Calculated properties

Compound; Symmetry; Case; Method; Result; observed
cobalt nickel telluride CoNiTe2; P-3m1; -; r²SCAN; minimum optical phonon frequency ω_min at the Γ point (imaginary modes negative) 86.06 cm⁻¹; -
tungsten silicide WSi; P-6m2; -; GGA-PBEsol; minimum optical phonon frequency ω_min at the Γ point (imaginary modes negative) 330.3 cm⁻¹; -
rutile GeO2; -; -; r²SCAN; minimum optical phonon frequency ω_min at the Γ point (imaginary modes negative) 167.3 cm⁻¹; -
Li-Ag-In compound Li2AgIn; Fm-3m; -; LDA; minimum optical phonon frequency ω_min at the Γ point (imaginary modes negative) 104.2 cm⁻¹; -
barium tungsten sulfide Ba3WS6; Fm-3m; -; vdW-DF; minimum optical phonon frequency ω_min at the Γ point (imaginary modes negative) -103.5 cm⁻¹; -
yttrium gallium nitride YGaN2; P3m1; -; vdW-DF2; minimum optical phonon frequency ω_min at the Γ point (imaginary modes negative) 116.6 cm⁻¹; -
cadmium zinc sulfide CdZnS2; P3m1; -3% (11-20) biaxial strain, out-of-plane dimension fixed; GGA-PBEsol; minimum optical phonon frequency ω_min at the Γ point (imaginary modes negative) 43.15 cm⁻¹; -
aluminum niobium carbide AlNbC2; P63mc; -; PET-OMAD-S (machine-learned potential); minimum optical phonon frequency ω_min at the Γ point (imaginary modes negative) 93.53 cm⁻¹; -
tungsten molybdenum nitride WMoN2; R3; -; MACE-MPA-0 (machine-learned potential); minimum optical phonon frequency ω_min at the Γ point (imaginary modes negative) 102.8 cm⁻¹; -
Ga3AlAs3Bi; Amm2; -; GFN1-xTB (tight binding); minimum optical phonon frequency ω_min at the Γ point (imaginary modes negative) -33.35 cm⁻¹; -
Cu2ZnSnO4; P-3m1; -; MACE-MPA-0 (machine-learned potential); minimum optical phonon frequency ω_min at the Γ point (imaginary modes negative) 41.16 cm⁻¹; -
potassium scandium oxide KScO2; R-3m; +1.6% (0001) biaxial strain; GGA-PBE; minimum optical phonon frequency ω_min at the Γ point (imaginary modes negative) 115.6 cm⁻¹; -
Sr2Cu2SiGe; Pmm2; -; PET-OMat-S (machine-learned potential); minimum optical phonon frequency ω_min at the Γ point (imaginary modes negative) 86.84 cm⁻¹; -
BaBF4I; F-43m; cell parameters taken from SrBF4I; PET-MAD-S 1.6 (machine-learned potential); minimum optical phonon frequency ω_min at the Γ point (imaginary modes negative) 65.07 cm⁻¹; -
Hf2Si2PI; P4mm; -; GGA-PBE; minimum optical phonon frequency ω_min at the Γ point (imaginary modes negative) 69.86 cm⁻¹; -
Mn-Fe-Ni compound MnFeNi6; Fm-3m; -; PET-OMat-S (machine-learned potential); minimum optical phonon frequency ω_min at the Γ point (imaginary modes negative) 131.8 cm⁻¹; -
AlBN2; Cm; -; GGA-PBE; "minimum optical phonon frequency ω_min at the Γ point (imaginary modes negative) 123.6 cm⁻¹; average high-frequency dielectric constant 5.128; mean long-wavelength refractive index 2.264"; -
indium gallium aluminum phosphide InGaAlP3; P3m1; -; RPBE; minimum optical phonon frequency ω_min at the Γ point (imaginary modes negative) 61.67 cm⁻¹; -
β-PbO2; P42/mnm; -; GGA-PBE; minimum optical phonon frequency ω_min at the Γ point (imaginary modes negative) 43.88 cm⁻¹; -
Si2N2O; Imm2; -; GGA-PBEsol; "minimum optical phonon frequency ω_min at the Γ point (imaginary modes negative) 160.1 cm⁻¹; average high-frequency dielectric constant 3.373; mean long-wavelength refractive index 1.837"; Si2N2O (sinoite, Cmc21): refractive index = 1.74 (at 589 nm, least principal value)
indium aluminum phosphide In5AlP6; P3m1; -; PET-OMat-S (machine-learned potential); minimum optical phonon frequency ω_min at the Γ point (imaginary modes negative) 35.26 cm⁻¹; -
Pt-Ni-Ga-Al compound Pt2Ni2Ga3Al3; Pm; -; SevenNet-l3i5 (machine-learned potential); minimum optical phonon frequency ω_min at the Γ point (imaginary modes negative) 63.67 cm⁻¹; -
B11 ZrAg; P4/nmm; -1% biaxial strain in the (100) plane; GGA-PBEsol; minimum optical phonon frequency ω_min at the Γ point (imaginary modes negative) 128.9 cm⁻¹; -
tin nitride Sn3N4; I-43d; -; GGA-PBEsol; minimum optical phonon frequency ω_min at the Γ point (imaginary modes negative) 72.35 cm⁻¹; -